DFT results

compound; symmetry; method; density of states at the Fermi energy [per eV per atom]
ScGaGe2; I4/mmm; DFT (r2SCAN); 0.32
La4Ce3AcN8; R-3m; DFT (r2SCAN); 0.58
TaNb2Ru; F-43m; DFT (r2SCAN); 0.59
LaZn6Ga2; P4/mmm; DFT (r2SCAN); 0.24
Ba2Pt4AgAs3; P-4m2; DFT (r2SCAN); 0.44
Ti5WRu6; Immm; DFT (r2SCAN); 0.42
LaYPd4Si4; P4/mmm; DFT (r2SCAN); 0.46
CaMgZnIn; F-43m; DFT (r2SCAN); 0.26
ZrPdAuGa; F-43m; DFT (r2SCAN); 0.39
YZr2N3; P-3m1; DFT (r2SCAN); 0.26
LaMnNi4; Cmmm; DFT (r2SCAN); 0.63
Pd6Cu2Au; Fmmm; DFT (r2SCAN); 0.92